Calculated properties

FePt<sub>4</sub>Zn (P4/mmm); hybrid DFT (HSE06); DOS near E<sub>F</sub> (about ±0.2 eV): 0.369 states/eV per atom; spin polarisation of the electronic states near the Fermi level: -25.63 %; maximum atom-resolved spin moment: 3.550 μ_B
CuIn<sub>2</sub>Bi (R3m), +2.4% biaxial (0001) strain at constant perpendicular cell length; DFT (PBEsol); DOS near E<sub>F</sub> (about ±0.2 eV): 0.450 states/eV per atom; average v<sub>F</sub>: 8.899 10⁵ m/s; average in-plane stress (tensile positive): 2.700 GPa
ZrVNi<sub>2</sub>Ge<sub>4</sub> (P4mm), using the ZrTiNi<sub>2</sub>Ge<sub>4</sub> cell parameters; BEEF-vdW; DOS near E<sub>F</sub> (about ±0.2 eV): 0.697 states/eV per atom; spin polarisation of the electronic states near the Fermi level: -18.26 %; maximum atom-resolved spin moment: 0.697 μ_B
Cr<sub>3</sub>Co (Pm-3n), uniaxial strain ∥ [001]: +1.6%, transverse dimensions constant; DFT (PBEsol); DOS near E<sub>F</sub> (about ±0.2 eV): 1.444 states/eV per atom; spin polarisation of the electronic states near the Fermi level: -9.75 %; maximum atom-resolved spin moment: 0.717 μ_B; MAE (positive for easy axis): -0.005 meV atom⁻¹; uniaxial magnetocrystalline anisotropy constant K<sub>u</sub> (positive for easy axis): -0.070 MJ/m³; local orbital moment on the most magnetic species: 0.037 μ_B